According to HSE, a Pd atom occupying an Al lattice site in normal spinel Al$_{2}$MgO$_{4}$ (Δμ$_{i}$ = 0 for all elements, relative to the elemental phases) (remark: a hybrid suits this metal reservoir poorly; not checked against measurements) has a defect formation energy at the valence band maximum (q = -3) of 23.39 eV.

According to r²SCAN with HSE06 band edges, a Ta interstitial in ordered ZnSe$_{0.25}$S$_{0.75}$ [P$\bar{4}$3m] (chemically ordered alloy, growth conditions giving the lowest formation energy, Δμ(Ta) = -0.25 eV with respect to elemental Ta) (remark: a lower state may be missing; not checked against measurements) has a defect formation energy at the valence band maximum (q = +2) of 1.04 eV, a defect formation energy at the valence band maximum (q = +1) of 3.11 eV, a defect formation energy at the valence band maximum (q = 0) of 5.62 eV, a defect formation energy at the valence band maximum (q = -1) of 8.06 eV and an energy of defect formation with the Fermi level at the gap centre of 4.08 eV.

At the r²SCAN with HSE06 band edges level, a Sb atom occupying an Al lattice site in ordered Ga$_{0.875}$Al$_{0.125}$As [F$\bar{4}$3m] (atomically ordered alloy, growth limit most favourable to defect formation, antimony and aluminum chemical potentials of 0 and -1.25 eV, respectively, measured from the elements) (remark: not checked against measurements) shows a defect formation energy at the valence band maximum (q = +2) of 0.15 eV, a defect formation energy at the valence band maximum (q = +1) of 0.89 eV, a defect formation energy at the valence band maximum (q = 0) of 2.11 eV and an energy of defect formation with the Fermi level at the gap centre of 1.63 eV.

At the r²SCAN+rVV10 with HSE06 band edges + a hydrogenic model with r²SCAN's band mass level, a Zn atom occupying a Bi lattice site in rhombohedral Bi$_{2}$Se$_{3}$ (optimal growth conditions for doping, Zn at -1.66 eV and Bi at -1.09 eV on a chemical-potential scale where the pure elements are 0) (remark: not checked against measurements) shows a defect formation energy at the valence band maximum (q = 0) of 1.03 eV.